Simulation summary

Formula & Space group & Case & Functional & Result \\
\hline
copper(II) selenide & P-3m1, trigonal & start: r²SCAN & G0W0 from r2SCAN & excited-electron lifetime at 2 eV from one-shot GW 5.6 fs; inelastic mean free path (IMFP) of 2 eV electrons from G₀W₀ 1.1 nm; G0W0 hole lifetime at 2 eV 2.3 fs; G0W0 hole inelastic mean free path at 2 eV 0.3 nm; inelastic mean free path (IMFP) of 5 eV electrons from G₀W₀ 1.9 nm \\
Cu$_4$Be$_3$Zn & P4/mmm, tetragonal & - & G0W0 from r2SCAN & excited-electron lifetime at 2 eV from one-shot GW 13.5 fs; inelastic mean free path (IMFP) of 2 eV electrons from G₀W₀ 16.6 nm; inelastic mean free path (IMFP) of 5 eV electrons from G₀W₀ 3.2 nm; G0W0 hole lifetime at 2 eV 11.7 fs; G0W0 hole inelastic mean free path at 2 eV 6.5 nm \\
Pd2CuBe3 & P4/mmm & - & G0W0 from r2SCAN & excited-electron lifetime at 2 eV from one-shot GW 8.9 fs; inelastic mean free path (IMFP) of 2 eV electrons from G₀W₀ 9.4 nm; inelastic mean free path (IMFP) of 5 eV electrons from G₀W₀ 2.2 nm; G0W0 hole lifetime at 2 eV 13.2 fs; G0W0 hole inelastic mean free path at 2 eV 6.5 nm \\
Sc$_3$HfN$_4$ & P6$_3$/mmc, hexagonal & - & G0W0 from r2SCAN & excited-electron lifetime at 2 eV from one-shot GW 6.9 fs; inelastic mean free path (IMFP) of 2 eV electrons from G₀W₀ 2.7 nm; inelastic mean free path (IMFP) of 5 eV electrons from G₀W₀ 0.7 nm; G0W0 hole lifetime at 2 eV 14.6 fs; G0W0 hole inelastic mean free path at 2 eV 4.6 nm \\